Simulation summary

r²SCAN run on O8 Rb3 Ta2 Y1 (P3̄m1, No. 164) finished: energy above hull = 19 meV/atom, cohesive energy = 6.11 eV/atom, density = 5.28 g/cm³, formation energy with spin-orbit coupling = -2.898 eV/atom
r²SCAN run on Sc2HfRu3Si3 (Amm2) finished: formation energy = -0.98 eV/atom
r²SCAN run on Cl8 Cu2 Na1 Pa1 (P1̄, No. 2) finished: r2SCAN gap without the coupling = 0.68 eV
HSE run on Rb3In3SnO8 (R-3m) finished: calculated least direct gap = 3.84 eV, calculated band gap with spin-orbit coupling = 3.72 eV, calculated least direct gap with spin-orbit coupling = 3.84 eV
r²SCAN run on lithium arsenide (P6₃/mmc, No. 194) finished: bulk over shear modulus = 1.14, longitudinal sound speed = 5.67 km/s, transverse sound speed = 3.61 km/s, mean sound speed = 3.97 km/s, Debye temperature = 469 K, minimum lattice thermal conductivity = 1.1 W/(m K)
r²SCAN run on Ba2 In2 Sn7 (C2/m, No. 12) finished: formation energy = -0.27 eV/atom
HSE run on Ca3 Cd3 O8 Pd1 (R3̄m, No. 166) finished: calculated band gap = 3.10 eV
r²SCAN run on TaV5Mo4 (P4/mmm) finished: mean Bader basin volume (Ta) = 18.4 Å³, mean Bader basin volume (V) = 11.1 Å³, mean Bader basin volume (Mo) = 17.9 Å³
r²SCAN run on Mn2 Pd5 V1 (Pbam, No. 55) finished: volume = 14.8 Å³/atom
r²SCAN+U+rVV10 run on MgV6O5F19 (P1) finished: field gradient Vzz (Mg) = 0.73 ×10²¹ V/m², field gradient's asymmetry (Mg) = 0.58, quadrupole coupling size (Mg) = 3.51 MHz, highest NQR line (Mg) = 0.997 MHz
HSE run on Li1 Mo1 O6 P1 (P2₁/c, No. 14) finished: calculated band gap = 4.33 eV
r²SCAN+rVV10 run on Ce2 S6 Sc1 Tl3 (C2/m, No. 12) finished: calculated least direct gap = 0.74 eV, calculated band gap with spin-orbit coupling = 0.61 eV